formula & system & method & remark & result \\
\hline
a free-standing (101) film of 8 cation layers cut from polar orthorhombic (Pca21) Hf0.5Zr0.5O2 & polar axis c, Hf and Zr in alternate planes, with 5 H2O taken up on each face per 37 Å² cell & LDA on r2SCAN+rVV10 geometries & not checked against measurements; some molecules are loosely bound and turn easily; sensitive to the arrangement of H & vacuum-level shift on going from the negatively to the positively polarised face -3.60 eV \\
a free-standing (111) film of 5 cation layers cut from polar orthorhombic (Pca21) ZrO2 & polar axis c, 1×2 cell, with 3 × (OH⁻ added on the positive face and H⁺ added on the negative face) per 92 Å² cell & r2SCAN+rVV10 & not checked against measurements; sensitive to the arrangement of H & vacuum-level shift on going from the negatively to the positively polarised face 0.66 eV; ionization potential change ΔI compared with the bare slab (bulk valence band top to vacuum level, both faces averaged) -1.21 eV \\
Pmn21-HfO2 (polar orthorhombic) as a freestanding (101) slab 6 cation layers thick & indexed with a = 3.4 Å, b = 5.1 Å, c = 3.8 Å, 1 × (adsorbed F⁻ on the P+ face, F_O on the P− face) per 26 Å² cell & PBEsol on r2SCAN+rVV10 geometries & not checked against measurements; it may have no barrier to the lower form; only metastable & vacuum-level shift on going from the negatively to the positively polarised face -0.01 eV \\